Computed values

- Bi4IrO9 (R-3c, rhombohedral): DFT-r2SCAN incompressibility 50 GPa
- Mg2Al4ZrSiN8 (Pm, monoclinic): DFT-r2SCAN incompressibility 193 GPa
- LiMnGe (F-43m, cubic): DFT-r2SCAN incompressibility 55 GPa
- Rb2PdCr2Te4 (Fddd, orthorhombic): r2SCAN+rVV10 incompressibility 19 GPa
- Co4Rh (I4/m, tetragonal): DFT-r2SCAN incompressibility 210 GPa
- YTh4CdAs4 (I4/m, tetragonal): DFT-r2SCAN incompressibility 90 GPa
- Cd8O7Te (Fm-3m, cubic): DFT-r2SCAN incompressibility 123 GPa
- Na3In2 (I213): DFT-r2SCAN incompressibility 14 GPa
- Ti6AlC4 (Cmcm, orthorhombic): DFT-r2SCAN incompressibility 191 GPa
- Sr2RhO5 (Pna21): DFT-r2SCAN incompressibility 94 GPa
- Th3Zr2Sb2S (P4/mmm, tetragonal): DFT-r2SCAN incompressibility 99 GPa
- Mn4Tl3As4 (I4/mmm, tetragonal): DFT-r2SCAN incompressibility 31 GPa
- CaMg15Si8 (R3m, rhombohedral): DFT-r2SCAN incompressibility 53 GPa
- NaCaVO4 (Cmcm, orthorhombic): DFT-r2SCAN incompressibility 80 GPa
- Ti5WB9 (Cmcm, orthorhombic): DFT-r2SCAN incompressibility 265 GPa
- Ti4Mn6AlGe (R-3m): DFT-r2SCAN incompressibility 85 GPa
- ScZnPS (P3m1, trigonal): r2SCAN+rVV10 incompressibility 90 GPa
- TiGe2O6 (Pbcn, orthorhombic): r2SCAN+U incompressibility 252 GPa
- dihafnium silicide (Pnma, orthorhombic): DFT-r2SCAN incompressibility 139 GPa
- Mn4Os2O9 (P-3c1, trigonal): r2SCAN+U incompressibility 153 GPa
- MnCo2ZnAl4 (R-3m, rhombohedral): DFT-r2SCAN incompressibility 139 GPa
- Co4Pd4Zn (I4/mmm): DFT-r2SCAN incompressibility 179 GPa
- Fe11CuAl22 (P4mm, tetragonal): DFT-r2SCAN incompressibility 126 GPa
- Fe4GaS8 (F-43m): DFT-PBEsol incompressibility 91 GPa
- half-Heusler TiIrAs: DFT-PBEsol incompressibility 186 GPa
- CuVO3 (Im-3, cubic): r2SCAN+U incompressibility 228 GPa
- FeCo3 (P4/mmm, tetragonal): DFT-r2SCAN incompressibility 202 GPa
- Cu4MgO5 (C2/c, monoclinic): DFT-r2SCAN incompressibility 114 GPa
- TiCrGe (P-62m, hexagonal): DFT-r2SCAN incompressibility 120 GPa
- LaW4O12 (Im-3m, cubic): DFT-r2SCAN incompressibility 246 GPa
- Sr3Ag2Hg2P4 (P-3m1): r2SCAN+rVV10 incompressibility 63 GPa
- W2Re10C7 (R-3m, rhombohedral): DFT-r2SCAN incompressibility 419 GPa